DFT results

* indium gallium zinc oxide [P2/m], Re incorporated on the Ga sublattice, Ga and Zn ordered in rows, charge +3, spin 1/2, about Cs symmetry, nucleus: In with 6 O at 2.14 to 2.38 Å, 3.74 Å from the atom with the most spin: PBEsol on HSE06 geometries quadrupole coupling eQVzz/h of ¹¹⁵In 227 MHz, net spin on the atom (in its Voronoi cell) 0.007 electrons
* methylated amorphous SiO2 with 2.8 × 10¹⁴ Si-CH3/cm² and 1.4 × 10¹⁴ OH/cm² (SiOCH model), tricarbonyl(trimethylenemethane)ruthenium adsorbed on a full inhibitor layer of butanoic acid (bound by nPrCOOH + OH* → C4H7O2* + H2O; 0.7 per nm²), 1.45 nm² cell, gas at 10 Pa: transition-state theory on ωB97M-V//r2SCAN+rVV10 (remark: not checked against measurements; one patch of a glass that a learned potential made; the slab may have a lower form; with estimated vibrations) log10 of the equilibrium fractional coverage by the intact molecule, ignoring reactions (250 °C) -8.7